Cd2HgZn3S6 (space group P3m1), +1% biaxial strain in the (10-10) plane
functional: r2SCAN
energy relative to the unstrained cell: 1.491 meV/atom
mean in-plane stress, positive in tension: 1.059 GPa

PtAl4 (space group R-3m)
functional: EAM (force field)
remark: doubtful: it relaxed to a cell whose proportions differ from the given one's by over 8%
elastic constant C44: 35.30 GPa
Poisson's ratio (Hill average): 0.331
longitudinal speed of sound in a polycrystal: 4.893 km/s
transverse speed of sound in a polycrystal: 2.458 km/s
elastic Debye temperature: 326.9 K